Computed values

In3GaAsP3 [R3m] by r²SCAN+rVV10 => ΔE_f -0.4 eV/atom